When CrAu8 (space group I4/mmm) is calculated with rMS-RPBEl, the density of states within about 0.2 eV of the Fermi level is 0.330 states/eV per atom, the spin polarisation near the Fermi level is -5.03 % and the largest spin moment on one atom is 3.791 μB. When rhombohedral AgCl₆Mo (space group R3̄, #148) (uniaxial strain ε = +2% along [11̄00]) is calculated with PBEsol, the density of states within about 0.2 eV of the Fermi level is 0.566 states/eV per atom, the spin polarisation near the Fermi level is 97.17 %, the largest spin moment on one atom is 0.742 μB, the energy relative to the unstrained cell is 0.789 meV/atom and the uniaxial stress, positive in tension is 0.516 GPa. When tetragonal LaLuP₂ (space group P4/mmm, #123) is calculated with r²SCAN, the density of states within about 0.2 eV of the Fermi level is 0.058 states/eV per atom, the shear modulus (Hill average) is 56.21 GPa, the Young's modulus (Hill average) is 137.2 GPa, the elastic constant C11 is 152.6 GPa, the elastic constant C12 is 65.68 GPa and the elastic constant C13 is 27.99 GPa. We ran HISS on HfZrCo2Cu2Zn2 (space group P-4m2) and found that its density of states within about 0.2 eV of the Fermi level is 0.204 states/eV per atom, its spin polarisation near the Fermi level is 43.23 % and its largest spin moment on one atom is 1.860 μB. We ran PBEsol on LaInTeSe (space group R3m) (on the lattice of SmInTeSe) and found that its density of states within about 0.2 eV of the Fermi level is 0.076 states/eV per atom. When rhombohedral CrF₆Mn (space group R3̄, #148) is calculated with r²SCAN+rVV10, the density of states within about 0.2 eV of the Fermi level is 0.521 states/eV per atom, the spin polarisation near the Fermi level is 100 % and the largest spin moment on one atom is 3.481 μB. We ran WC on tetragonal InPt₃ (space group I4/mmm, #139) (uniaxial strain ε = +2.4% along [110]) and found that its density of states within about 0.2 eV of the Fermi level is 0.895 states/eV per atom and its mean Fermi velocity is 3.230 10⁵ m/s. We ran PBEsol on VMnAl2 (space group P4/mmm) and found that its density of states within about 0.2 eV of the Fermi level is 0.718 states/eV per atom, its spin polarisation near the Fermi level is 1.39 %, its shear modulus (Hill average) is 68.23 GPa, its Young's modulus (Hill average) is 176.3 GPa, its elastic constant C11 is 304.7 GPa and its elastic constant C12 is 36.42 GPa. When V6CrGe (space group Pm-3) (+1.2% uniaxial strain along [001]) is calculated with MS1, the density of states within about 0.2 eV of the Fermi level is 0.809 states/eV per atom. When Y6PdIn2 (space group P-62m) (+3.6% shear strain between [1-100] and [11-20]) is calculated with TASK, the density of states within about 0.2 eV of the Fermi level is 1.102 states/eV per atom. When HgGa6Al (space group P4/mmm) (at 10 GPa) is calculated with HSE06 (remark: doubtful), the density of states within about 0.2 eV of the Fermi level is 0.307 states/eV per atom. When orthorhombic AuGaNiPd (space group Pmmm, #47) is calculated with PBEsol (remark: doubtful: it relaxed to a cell whose proportions differ from the given one's by over 8%), the density of states within about 0.2 eV of the Fermi level is 0.366 states/eV per atom, the mean Fermi velocity is 2.481 10⁵ m/s, the shear modulus (Hill average) is 69.59 GPa, the Young's modulus (Hill average) is 185.5 GPa, the Poisson's ratio (Hill average) is 0.333 and the longitudinal speed of sound in a polycrystal is 4.642 km/s.